First-principles data

Ca₂PdCuAl₄ (space group #38), neutral point defect V_Ca (next to 10 Al and 3 Pd), pure-element reservoirs, 32-atom supercell | SOGGA11 (remark: doubtful: it includes the strain energy of another functional's geometry) | formation energy: 2.0 eV
CdInPS (space group R3m), Au substituting for Cd, 1 in 7 | HSE | computed widest gap near the Fermi level: 1.385 eV | computed gap between filled and empty levels: 0.000 eV
La5In3 (space group I4/mcm) | r²SCAN | formation energy: -0.5 eV/atom
LaLu₃O₆ (space group #8) | r²SCAN | elastic Debye temperature: 341.4 K
Ca₂Cu₂Ga, film with its surfaces parallel to the (100) planes, approx. thickness 8 Å, Cd instead of the outermost Ca | HISS | work function: 4.4 eV
WPt₁₂Al₃ (space group #123), point defect Pb_Al (site 1 of 2), 1 out of 6 | r²SCAN | lattice constant a: 3.940 Å | lattice constant c: 15.73 Å | mean distance from the doped site to its 12 nearest neighbours: 2.846 Å | change in volume per atom: 2.108 %
Sc₃GeN (space group #127), (101) surface plane, 5.3-Å-thick slab | MACE-MPA-0 (machine-learned potential) | surface energy: 1.5 J/m2
IrCoZn₆ (space group #25), point defect Ga_Zn (site 1 of 4), 1 out of 24 | r²SCAN | lattice constant a: 4.220 Å | lattice constant b: 5.216 Å | lattice constant c: 4.773 Å | mean distance from the doped site to its 12 nearest neighbours: 2.672 Å | change in volume per atom: 0.329 %
InAlGaP₃ (space group #8) | GFN1-xTB (tight binding) | energy of mixing from InGa2P3 and InAl2P3 in the C2/m structure: -31.11 meV/atom
SrCaNb₂O₆ (space group #121), (100) surface plane, 11.2-Å-thick slab | r²SCAN | mean distance to the nearest neighbour: 2.078 Å | distance between the film's outermost nuclei: 10.24 Å | shortest distance between two atoms: 1.881 Å
CaPd₃Au₂ (space group #191) | PET-OMat-S (machine-learned potential) | formation energy: -0.5 eV/atom
Sr₂Rh₄AgSn₃ (space group #115) | r²SCAN | density of states within about 0.4 eV of the Fermi level: 0.430 states/eV per atom
ZrGeO4 (space group C2/c), Bi substituting for Ge, 1 in 4 | DD-r2SCANH | computed widest gap near the Fermi level: 2.475 eV | computed gap between filled and empty levels: 1.605 eV | net spin moment of the cell: 0.999 μB | largest spin moment on one atom: 0.191 μB
Pd₂NiZn (space group #225) | LDA | density of states within about 0.4 eV of the Fermi level: 1.468 states/eV per atom | spin polarisation near the Fermi level: -21.17 % | largest spin moment on one atom: 0.245 μB
Ga₃NP₂ (space group #146), neutral point defect Oᵢ, 24-atom simulation cell | HSE | computed widest gap near the Fermi level: 0.657 eV | computed gap between filled and empty levels: 0.657 eV
Sn3SeTe2 (space group P-3m1), S substituting for Se, 1 in 4 | rMS-RPBEl (remark: doubtful: it includes the strain energy of another functional's geometry) | substitution energy: 0.2 eV